Simulation summary

At the r²SCAN level, interstitial C in amorphous Sc2O3 (mean over sites) (remark: the same calculation in HSE06 failed its lab check; a learned potential made the glass) shows a trap level E_t − E_v (+4/+3) of 2.83 eV, a trap level E_t − E_v (+3/+2) of 1.38 eV, a trap level E_t − E_v (+2/+1) of 2.83 eV, a trap level E_t − E_v (+1/0) of 2.61 eV, an acceptor ionization energy (0/-1) of 2.66 eV and a trap level E_t − E_v (-1/-2) of 2.95 eV.